{"compound": "orthorhombic Br5GeK2Tl", "space_group": "Cmc21", "method": "r²SCAN+rVV10", "barycentre of the filled part of the Ge 4s band referenced to the valence band edge E_v [eV]": -6.78, "Ge 4p orbital occupancy per atom": 1.7, "Br 4p orbital occupancy per atom": 5.5, "barycentre of the filled part of the Br 4p band referenced to the valence band edge E_v [eV]": -2.58}
{"compound": "RbLaHgCl6", "space_group": "P-31c", "method": "r²SCAN+rVV10", "barycentre of the filled part of the Hg 5d band referenced to the valence band edge E_v [eV]": -4.82, "Cl 3p orbital occupancy per atom": 5.5, "barycentre of the filled part of the Cl 3p band referenced to the valence band edge E_v [eV]": -1.20}
{"compound": "RbCuThTe3", "space_group": "Cmcm", "method": "r²SCAN+rVV10", "barycentre of the filled part of the Th 5f band referenced to the valence band edge E_v [eV]": -1.18, "Te 5s orbital occupancy per atom": 1.7, "barycentre of the filled part of the Te 5s band referenced to the valence band edge E_v [eV]": -10.47, "Te 5p orbital occupancy per atom": 4.6, "barycentre of the filled part of the Te 5p band referenced to the valence band edge E_v [eV]": -2.09}
{"compound": "monoclinic AuSbSe3", "space_group": "C2/m", "method": "r²SCAN+rVV10", "barycentre of the filled part of the Se 4p band referenced to the valence band edge E_v [eV]": -2.94}